Computed values

| compound | symmetry | system | observed | theory | remark | result |
|---|---|---|---|---|---|---|
| CoNi2Pt2 | Imm2 | - | - | PW91 | doubtful: it includes the strain energy of another functional's geometry | formation enthalpy -0.01 eV atom⁻¹ |
| 1T-SnSe2 | P-3m1 | - | formation enthalpy = -124.7 kJ/mol (298 K) | PET-OMat-S+D3(BJ) (machine-learned potential) | - | formation enthalpy -0.38 eV atom⁻¹ |
| CoCuSi2 (010) | Pmc2_1 | 11.3 Å thick | - | DFT (PBEsol) | - | average DOS within approximately ±0.2 eV of the Fermi level 0.502 states/eV per atom |
| SrHBr | P4/nmm | Cl substituting for Br, 1 in 16 | - | r2SCAN+rVV10 | - | energy of substitution -0.36 eV |
| AsI3 | P-31m | nanosheet, 4-layer stack | - | PET-OMat-S+D3(BJ) (machine-learned potential) | - | cleaving energy 0.21 J/m^2 |
| HfN3VZr (11-20) | P3m1 | 7.9 Å thick | - | DFT (PBE) | doubtful | electron work function 3.42 eV |
| CsCl-type CuSc | - | Ta_Sc defect, 1/16 substitution | - | DFT (PBE) | - | average DOS within approximately ±0.4 eV of the Fermi level 0.870 states/eV per atom |
| B4 OZn | - | - | electronic permittivity = 3.73 (wurtzite, 300 K, square of refractive index), refractive index = 2.029 (wurtzite, 300 K, one of two principal indices) | DFT (PBE) | doubtful | relative permittivity ε_r (electronic contribution, averaged over directions) 5.394; directionally averaged long-wavelength refractive index 2.322 |
| FeCoNi | I4mm | (100) surface, 4.9 Å film | - | r2SCAN meta-GGA | - | net magnetic moment μ 1.84 μ_B/atom |
| CNZr2 | R-3m | B_C defect, with 25% boron | - | DFT (PBEsol) | - | unit-cell parameter a 3.280 Å; lattice constant c 16.06 Å; mean dopant-site bond length (CN = 6) 2.333 Å; per-atom volume change ΔV/V_0 1.425 % |
| ZrTiSe4 | - | sheet | - | r2SCAN meta-GGA | - | ionization potential (IP) 5.67 eV |
| F3I | Cmc2_1 | - | - | PET-MAD-S 1.6+D3(BJ) (machine-learned potential) | doubtful: it relaxed to a cell whose proportions differ from the given one's by over 8% | cell volume per atom 16.9 Å^3/atom |
| ordered Ga0.5Al0.5Sb (010) | Pmc2_1 | 7.5 Å thick | - | r2SCAN meta-GGA | - | mean distance to the closest neighbouring atom 2.629 Å; film thickness (nucleus to nucleus) 5.586 Å; closest atom–atom distance 2.600 Å |
| CSi5 (100) | Imm2 | 7.1 Å thick | - | DFT (PBE) | doubtful: it includes the strain energy of another functional's geometry | E_surf 1.29 J/m^2 |
| LiMg2Sn | Cm | - | - | DFT (PBEsol) | doubtful: it includes the strain energy of another functional's geometry | formation enthalpy -0.12 eV atom⁻¹ |
| cubic SrTiO3 | Pm-3m | neutral H interstitial, 40-atom cell, from the pure elements | - | vdW-DF-cx | doubtful: it includes the strain energy of another functional's geometry | formation energy 3.26 eV |